crystal  symmetry  case  theory  remark  result
CuPt-ordered InGaAs2  -  neutral As-on-Ga antisite, 28-atom supercell, elemental reference states  GGA-PBEsol  -  ΔEf 1.73 eV
HfTiO4  Pmc2_1  neutral Hf monovacancy, 24-atom simulation cell  SCAN  -  total magnetization of the cell 2 μB; maximum local spin moment 0.861 μB
SnF4  I4/mmm  freestanding sheet, thickness 1 layer  r2SCAN+D3(BJ)  -  CBM depth below vacuum 6.09 eV
Sn2SiGeS4Se4  C2  -  PBEsol+D3(BJ)  -  mh* (harmonic average over directions) 0.665 mₑ
Cd2SeTe  Cm  Se-site Sb (site 3 of 3), x_Sb = 16.7%  PBEsol+D3(BJ)  doubtful  total magnetization of the cell 0.001 μB; maximum local spin moment 0.000 μB
Ge2SnSi3N8  Pm  -  GGA-PBEsol  -  mean bond length at the Si site for 4-fold coordination 1.783 Å; mean bond length at the Sn site for 4-fold coordination 1.979 Å
Ni3Fe4Pd2Co3  P321  -  GGA-PBE  -  mean atomic volume 12.1 Å³/atom
GaAl2N3  Cm  neutral Ga vacancy (site 2 of 2), 36-atom cell, from the pure elements  MACE-MPA-0+D3(BJ) (machine-learned potential)  -  ΔEf 6.81 eV
LiAgTa2O6  R32  -  LDA  -  ΔHf -2.60 eV/atom
Sc4AlN5  R-3m  neutral Al-on-Sc antisite (site 1 of 2), 40-atom cell  GGA-PBE  -  mean outward relaxation of the nearest neighbours around the defect -0.060 Å; largest atomic shift in the host crystal 0.060 Å
AuPdSn2  P-3m1  (11-20) surface plane, 4.2 Å thick film  GGA-PBE  -  average nearest-neighbor distance ⟨dNN⟩ 2.728 Å; film thickness t from the outermost nuclear positions 2.958 Å; shortest interatomic distance 2.707 Å
MgZnO2  P-4m2  -  MACE-MPA-0 (machine-learned potential)  -  mean atomic volume 12.3 Å³/atom